Calculated properties

| crystal | symmetry | case | method | result | lab value |
|---|---|---|---|---|---|
| GaAl4BP6 | P3m1 | - | r2SCAN | density 2.723 g/cm³; mean distance to the nearest neighbour 2.263 Å; lattice constant a 3.769 Å; lattice constant c 18.56 Å; mean distance from the P site to its first shell of neighbours 2.311 Å | - |
| LuNb2Al4 | I4/mmm | - | PBEsol | density 6.228 g/cm³; mean distance to the nearest neighbour 2.707 Å; lattice constant a 6.798 Å; lattice constant c 5.409 Å; mean distance from the Lu site to its 20 nearest neighbours 3.366 Å | - |
| MnGaSn | I4/mmm | AFM stacking of FM (100) layers | PBEsol | density 7.718 g/cm³; mean distance to the nearest neighbour 2.641 Å | - |
| V2N (divanadium nitride) | I41/amd | - | r2SCAN | density 6.053 g/cm³; mean distance to the nearest neighbour 1.939 Å; lattice constant a 3.991 Å; lattice constant c 7.984 Å; mean distance from the V site to its 3 nearest neighbours 1.977 Å | V2N (P-31m): density 5.99 g/cm³ |
| SrGaF5 | Immm | - | HSE06 | density 3.731 g/cm³; mean distance to the nearest neighbour 1.956 Å; lattice constant a 3.946 Å; lattice constant b 6.753 Å; lattice constant c 8.428 Å; mean distance from the Ga site to its 6 nearest neighbours 1.909 Å | - |
| V3In | P4/mmm | - | r2SCAN | density 7.334 g/cm³; mean distance to the nearest neighbour 2.630 Å; lattice constant a 3.123 Å; lattice constant c 6.212 Å; mean distance from the V site to its first shell of neighbours 2.737 Å | - |
| Cu3TeO3F3 | R3 | - | r2SCAN | density 5.717 g/cm³; mean distance to the nearest neighbour 1.973 Å; lattice constant a 5.356 Å; lattice constant c 14.84 Å; mean distance from the Cu site to its first shell of neighbours 2.058 Å | - |
| PbHgTe2 | C2/m | - | r2SCAN | density 8.694 g/cm³; mean distance to the nearest neighbour 3.042 Å; lattice constant a 7.654 Å; lattice constant b 13.59 Å; lattice constant c 7.671 Å; β of the conventional cell 107.8 ° | - |
| TlPbI3 (thallium lead triiodide) | Pnma | - | r2SCAN | density 6.290 g/cm³; mean distance to the nearest neighbour 3.278 Å; lattice constant a 10.19 Å; lattice constant b 4.682 Å; lattice constant c 17.54 Å; mean distance from the I site to its first shell of neighbours 3.792 Å | TlPbI3 (Cmcm): density 6.44 g/cm³ (X-ray density from unit cell) |
| CS2 (carbon bisulfide) | Pnma | - | HSE06+D3 | density 1.416 g/cm³; mean distance to the nearest neighbour 1.542 Å; lattice constant a 8.963 Å; lattice constant b 6.869 Å; lattice constant c 5.802 Å; mean distance from the S site to its first shell of neighbours 1.542 Å | CS2 (phase not stated): density 1.5539 g/cm³ (157.5 K) |
| ordered InP0.2Sb0.8 | R3m | - | r2SCAN | density 5.454 g/cm³; mean distance to the nearest neighbour 2.750 Å; lattice constant a 4.546 Å; lattice constant c 55.73 Å; mean distance from the P site to its 4 nearest neighbours 2.676 Å | - |
| NiCu3 | Pmm2 | - | r2SCAN | density 9.255 g/cm³; mean distance to the nearest neighbour 2.487 Å; lattice constant a 2.514 Å; lattice constant b 4.119 Å; lattice constant c 4.320 Å; mean distance from the Ni site to its 12 nearest neighbours 2.508 Å | - |
| Fr2NiH4 | I4/mmm | - | HSE06 | density 4.899 g/cm³; mean distance to the nearest neighbour 2.007 Å; lattice constant a 6.367 Å; lattice constant c 8.507 Å; mean distance from the Ni site to its 4 nearest neighbours 1.538 Å | - |
| Lu2WMo | P4mm | - | r2SCAN | density 12.13 g/cm³; mean distance to the nearest neighbour 2.841 Å; lattice constant a 3.281 Å; lattice constant c 8.011 Å; mean distance from the Lu site to its 13 nearest neighbours 3.316 Å | - |
| Ga2GeN | P63/mmc | - | r2SCAN | density 6.768 g/cm³; mean distance to the nearest neighbour 2.317 Å; lattice constant a 3.166 Å; lattice constant c 12.78 Å; mean distance from the Ga site to its 3 nearest neighbours 2.188 Å | - |
| Mo3Au5 | Pmm2 | - | r2SCAN | density 15.62 g/cm³; mean distance to the nearest neighbour 2.710 Å; lattice constant a 3.695 Å; lattice constant b 6.077 Å; lattice constant c 6.026 Å; mean distance from the Au site to its 12 nearest neighbours 2.917 Å | - |
| NbSnS3Se | Pm | - | r²SCAN+rVV10 | density 4.654 g/cm³; mean distance to the nearest neighbour 2.486 Å; lattice constant a 5.893 Å; lattice constant b 3.589 Å; lattice constant c 6.525 Å; β of the conventional cell 90.15 ° | - |
| Nb6MnIn | Pm-3 | - | r2SCAN | density 8.664 g/cm³; mean distance to the nearest neighbour 2.580 Å; lattice constant a 5.185 Å; mean distance from the In site to its 12 nearest neighbours 2.925 Å | - |
| BaLi2Al | Cmcm | - | PBEsol | density 2.657 g/cm³; mean distance to the nearest neighbour 2.944 Å; lattice constant a 4.913 Å; lattice constant b 11.91 Å; lattice constant c 7.614 Å; mean distance from the Li site to its 4 nearest neighbours 2.846 Å | - |
| WSO6 | Cmmm | - | r2SCAN | density 5.442 g/cm³; mean distance to the nearest neighbour 1.687 Å; lattice constant a 6.944 Å; lattice constant b 11.72 Å; lattice constant c 7.018 Å; mean distance from the S site to its 6 nearest neighbours 1.666 Å | - |
| C6H8Cl2N2Ni | P2/c | - | r²SCAN+rVV10 | density 1.940 g/cm³; mean distance to the nearest neighbour 1.256 Å; lattice constant a 6.806 Å; lattice constant b 10.19 Å; lattice constant c 6.651 Å; β of the conventional cell 118.1 ° | - |
| PS2 | P42nm | - | r²SCAN+D3(BJ) | density 1.804 g/cm³; mean distance to the nearest neighbour 2.057 Å; lattice constant a 13.25 Å; lattice constant c 3.986 Å; mean distance from the P site to its 2 nearest neighbours 2.056 Å | - |
| CsVN2 | Fd-3m | -0.5% uniaxial strain along [110] | HSE06 | density 4.968 g/cm³; mean distance to the nearest neighbour 2.198 Å; shortest distance from N to its first shell of neighbours 1.790 Å; longest distance from N to its first shell of neighbours 1.793 Å; mean transverse strain 0.151 % | - |
| CsRbPdC2 | P3m1 | - | HSE06 | density 4.075 g/cm³; mean distance to the nearest neighbour 2.209 Å; lattice constant a 5.571 Å; lattice constant c 5.289 Å; mean distance from the Pd site to its 2 nearest neighbours 2.016 Å | - |